Computed values

According to G0W0@r2SCAN + r2SCAN relaxation energies, an Ir dopant on a Sc site (Ir(Sc)) in ordered Sc₀.₁₂₅Al₀.₈₇₅N (space group Cm, No. 8) (an ordered alloy) (remark: spin-orbit coupling matters here, and is left out; less sure for a partly filled d or f shell; the host's gap may be too narrow; not converged with the cell's size; not checked against measurements) has a (+1/+2) defect level above the top of the valence band of 2.06 eV. At the ωB97M-V//ωB97X-D3(BJ) level, gaseous Sb(SMe)2 (name: bis(methanethiolato)antimony) (remark: not checked against measurements) shows an AEA of 1.80 eV. According to transition-state theory on PBEsol with r2SCAN+rVV10's prefactor, a single Cr adatom at a close-packed step of Al(100) (remark: the same calculation in r2SCAN+rVV10 missed its lab check on barriers) has a ledge-diffusion hop rate per path along the step bottom at 25 °C of 1.9e+06 s⁻¹, a ledge-diffusion hop rate per path along the step bottom at 100 °C of 3.6e+07 s⁻¹, a ledge-diffusion hop rate per path along the step bottom at 250 °C of 9.9e+08 s⁻¹ and a ledge-diffusion hop rate per path along the step bottom at 400 °C of 6.3e+09 s⁻¹. According to PBEsol on r2SCAN+rVV10 geometries, a zero-bias junction of FE Hf₀.₅Zr₀.₅O₂(001) (Pca2_1) with Ti-terminated TiN(111) on both sides (8 cation planes thick, ordered alloy, rock-salt TiN strained to fit the film, abrupt single-domain model, polarization counted from cubic fluorite, with 1 O removed for each outermost cation at its top interface) (remark: not checked against measurements; a band edge is near the Fermi level in r2SCAN+rVV10, so carriers may spill into the film; electrons in the film probably pin an interface's barrier; such voltages were far off in lab checks, mostly with the wrong sign) has a V_bi at D = 0 (top electron barrier minus bottom) of 0.03 V. At the PBEsol on HSE06 geometries level, a Ni dopant on a Ti site (Ni(Ti)) in rutile titania (charge +1, spin 1/2, about C1 symmetry, nucleus: O with 1 Ni at 1.88 Å and 2 Ti at 1.90 to 2.07 Å, 2.62 Å from the atom with the most spin) (remark: this charge is never the stable one; the ground state is unsure) shows a ¹⁷O isotropic hyperfine coupling constant of -0.85 MHz, an electron–nuclear dipolar coupling constant T for ¹⁷O (A∥ = A_iso + 2T) of -2.83 MHz, a ¹⁷O quadrupole coupling constant of -6.53 MHz and an atomic spin population (Voronoi partitioning) of 0.013 electrons. At the RPBE//r2SCAN+rVV10 level, the etch reaction LaCl3(s) + 3 CH3COOH(g) → La(CH3COO)3(g) + 3 HCl(g) of bulk solid phase of LaCl₃ (space group P63/m) (remark: only r2SCAN+rVV10 has a lab check's verdict) shows a net reaction energy per atom removed of 1.41 eV. At the r2SCAN with half a core hole level, the mean spectrum of 8 random O atoms in amorphous oxide of Ga and Zn in the atomic ratio 2:1 (defect-free, quenched sample 6, 1 eV broadening, energy scale calibrated to ZnO's measured peak) (remark: such values missed their lab check; a learned potential made the glass) shows an O K-edge onset energy (σ = 0.25 Mb) of 532.76 eV, a centroid energy of the O K-edge absorption spectrum between 528 and 548 eV of 539.25 eV and a position of the only O K-edge absorption peak of 536.9 eV. According to TASK, C interstitial near the nitrided SiO₂/4H-SiC interface on the polar (0001) and (000-1) faces (5.4 Å into the 4H-SiC from interface 2, the C face, (000-1), of 4H-SiC against nitrided SiO2, bonded to 1 C + 2 Si at charge +2, bonded to 4 Si at charge -2) (remark: one site in one model; the same calculation in HSE06 missed its lab check) has an effective correlation energy U for defect charge q = +1 of 0.66 eV and an effective correlation energy U for defect charge q = 0 of 1.20 eV. At the RPBE on r2SCAN+rVV10 geometries level, a zero-bias junction of FE Hf₀.₅Zr₀.₅O₂(001) (Pca2_1) with O-terminated IrO₂(100) on both sides (8 cation planes thick, ordered alloy, rutile IrO2 strained to fit the film, abrupt single-domain model, polarization counted from cubic fluorite, with 1 O removed for each outermost cation at its top interface, polarized away from the top interface) (remark: not checked against measurements; an electrode reconstructed) shows a through-thickness electric field in the film (positive along P, negative against it) of -4.8 MV/cm. At the one-shot HSE06 on r2SCAN+rVV10 orbitals and geometries level, an unsupported ultrathin film of rutile-phase GeO₂ (P42/mnm) consisting of 6 cation planes parallel to (110) (2×1 cell, bare, doped with 2 Al for Ge and 1 O vacancy per 36 Å² cell, dopants in the middle layers) (remark: not checked against measurements; the k-mesh can miss a band edge) shows an IP (surface with the higher vacuum level) of 9.07 eV, an ionisation energy I measured to the lower of the slab's two vacuum levels of 9.02 eV, an electron affinity of the surface with the higher vacuum level of 5.76 eV, an electron affinity χ at the face with the lower vacuum level of 5.71 eV and a calculated energy gap (counting any surface states) of 3.3 eV. According to ωB97X-D3(BJ), the gas-phase conversion of In(NH₂)Cl₂ to In(NH₂)₂Cl via protonolysis by NH₃ with release of HCl has a change in entropy from reactants to products at 298 K and 1 bar of -1.5 J/(mol K) and a ΔZPVE from reactants to products of -9.6 kJ/mol. According to r2SCAN+rVV10, the reaction Li* + en(g) → Li(en)* (en = ethylenediamine) at a top Li atom (originally bonded to 5 F) on LiF(100) surface (1.18 nm² cell) (remark: not checked against measurements) has an energy of reaction for ligand uptake of -0.75 eV.